DFT results

HSE06+D3(BJ) predicts that a sheet of Hf2TaSe6 (space group C2/m) (1 layer) (remark: doubtful) has a vacuum work function of 4.95 eV. r²SCAN gives the CuAl4 (10-11) surface (space group R-3m, no. 166) (film thickness 7.3 Å) a vacuum work function of 4.29 eV. GAM gives the (110) surface of Mn3Au4 (space group I4/mmm) (11.7 Å film) (remark: not the ground state) a vacuum work function of 4.42 eV. r²SCAN gives the ZrTi2In5 (100) surface (space group I4/mmm, no. 139) (film thickness 6.4 Å) a vacuum work function of 4.20 eV. r2SCAN+D3(BJ)-ATM+SOC predicts that the AuBiTe (001) surface (space group P213, no. 198) (film thickness 13.8 Å) has a vacuum work function of 4.40 eV. HSE predicts that the FeNi5 (110) surface (space group P4/mmm, no. 123) (film thickness 6.9 Å) (remark: doubtful) has a vacuum work function of 4.16 eV. BEEF-vdW gives the (100) surface of IrIn5 (space group I4/mcm) (10.6 Å film) a vacuum work function of 4.17 eV. HSE predicts that the (10-11) surface of TaNb6Co6 (space group R-3m) (12.6 Å film) has a vacuum work function of 4.16 eV. LDA gives the PdFeTe2 (11-20) surface (space group P-3m1, no. 164) (film thickness 8.0 Å) a vacuum work function of 4.86 eV. r2SCAN+SOC gives the Heusler Rh2CuSn (110) surface (film thickness 4.3 Å) a vacuum work function of 4.78 eV. HSE predicts that the Au4Al (001) surface (space group P213, no. 198) (film thickness 13.8 Å) has a vacuum work function of 4.82 eV. HSE predicts that the YRh4Ge2 (001) surface (space group P42/mnm, no. 136) (film thickness 9.6 Å) has a vacuum work function of 4.36 eV.